aqueous hydrolytic cleavage of the Si–Si bond of SiH₃–SiH₃ by water, a molecular cluster model of silicon, 4 additional explicit water molecules, pure water, associative mechanism
functional: ωB97M-V/SMD//B3LYP-D4
remark: this method missed its lab check
electronic energy of the exit-channel complex relative to the separated-reactant asymptote: -90.6 kJ mol⁻¹

hafnium nitride HfN [Fm3̄m], La dopant on a Hf site, rich limits from the elemental reference phases or the onset of spontaneous vacancy formation, neglecting secondary compound phases
functional: optB86b-vdW on r2SCAN geometries
remark: not checked against measurements
heat of solution of bulk lanthanum at the Hf-rich limit: 1.66 eV
heat of solution of bulk lanthanum at the N-rich limit: 0.00 eV

bare Si(100), with buckled dimers (p(2×2)), one impact of a neutral 25 eV N atom, incident along the normal, on a line that passes 1.79 Å from Si at the top and 0.84 Å from Si 1.4 Å below the top, slab at 0 K, depths below the host's highest atom, negative above it
functional: r2SCAN molecular dynamics
remark: one trajectory, not a mean
shortest projectile–atom distance in the 0.5 fs snapshot: 3.46 angstrom
shortest projectile–atom distance in the 3.9 fs snapshot: 2.94 angstrom
shortest projectile–atom distance in the 7.3 fs snapshot: 2.46 angstrom
shortest projectile–atom distance in the 10.6 fs snapshot: 2.07 angstrom
shortest projectile–atom distance in the 13.9 fs snapshot: 1.78 angstrom
shortest projectile–atom distance in the 17.1 fs snapshot: 1.49 angstrom

aqueous conversion of [NiF4(H2O)2]⁻ (octahedral, doublet) to [NiF4(H2O)]⁻ (square pyramidal, doublet), any H2O consumed or released counted as liquid water
functional: r2SCAN-D4/SMD//B3LYP-D4 with no outer waters
remark: not checked against measurements
standard Gibbs energy difference (products − reactants) at 25 °C: 17.2 kJ mol⁻¹

bixbyite In₂O₃ [Ia3̄], Zn dopant on an In site paired with a Ti dopant on an In site, charge +1, spin 1/2, on the In site with 6 O at a mean 2.19 Å and the In site with 6 O at a mean 2.19 Å, about C1 symmetry, nucleus: In with 6 O at 2.12 to 2.29 Å, 4.79 Å from the atom with the most spin
functional: r2SCAN on HSE06 geometries
remark: a lower, rearranged state exists; the isotropic part lacks core polarization
Fermi contact hyperfine parameter a of ¹¹⁵In: -64.1 MHz
¹¹⁵In dipolar hyperfine coupling T (A∥ = A_iso + 2T): 2.12 MHz

interstitial H in amorphous In-Sn oxide (In:Sn = 5:1), 155-atom sample no. 2, Fermi level at the conduction band minimum, against ½H2
functional: DFT (r2SCAN)
remark: a learned potential made the glass; not checked against measurements; the trap may ionise in a larger cell; includes a lasting rearrangement of the glass
lowest formation energy over all sites for a hydroxyl next to two trapped electrons at charge -1: 0.63 eV

vanadium nitride V₂N [P3̄1m], vacancy-assisted Ta migration, substituting for V, as a complex with a vacant V site
functional: PBEsol on r2SCAN geometries
remark: the same calculation in r2SCAN missed its lab check
extrinsic diffusion activation energy (fixed vacancy concentration): 2.67 eV

Si₂N₂O, Si primary knock-on atom (PKA), sinoite structure, c < b < a, PKA bonded to 3 N and 1 O, 200-atom cell, 0 K, recoil along [-1 -0.34 0.94], 36° from the nearest bond direction, impact parameter 0.9 Å to the N atom 3.8 Å ahead, single trajectory at E_PKA = 32.6 eV
functional: r2SCAN molecular dynamics
d_min(O–Si) reached in the cell: 1.24 angstrom
minimum Si–Si pair separation r_min attained in the simulation box: 2.38 angstrom

SiC [P6₃mc], wurtzite-type, sheared along [21̄1̄0] on (0001) with the remaining stresses relaxed to zero
functional: DFT (r2SCAN)
remark: not checked against measurements
engineering shear strain at peak shear stress: 31.5 %

hexagonal La₂O₃, Co dopant on a La site, charge -1, spin 3/2, about C3v symmetry, nucleus: La with 8 O at 2.35 to 3.24 Å, 5.32 Å from the atom with the most spin
functional: r2SCAN on HSE06 geometries
remark: hardly checked against measurements for such a metal; the isotropic part lacks core polarization
¹³⁹La Fermi contact hyperfine coupling: 1.52 MHz
anisotropic ¹³⁹La hyperfine coupling constant b (A∥ = a + 2b): 0.42 MHz

α-quartz SiO2 [P3221], Zr on Si's site next to interstitial F, in its lowest form at each charge
functional: DFT (r2SCAN)
remark: the supercell may bias an open shell's anisotropy; not checked against measurements
algebraically smallest eigenvalue of P_ij, the elastic dipole tensor, in the 0 charge state (positive if the crystal expands): 1.0 eV
second-largest principal component of the elastic dipole tensor for charge state 0 (positive if the defect expands the lattice): 8.9 eV
largest eigenvalue of the defect force-dipole tensor at charge 0 (positive when the defect expands the lattice): 11.7 eV

F diffusion along the coincidence interface of Rh(111) with N-terminated wurtzite AlN(000-1), matched at 4:3 surface cells, rotated by 30°, AlN strained by -0.1% and -0.1%
functional: DFT (r2SCAN)
remark: this method missed its lab check; an idealized interface
ΔE for moving the solute from its most stable bulk Rh site to the segregation site (negative = downhill): -2.02 eV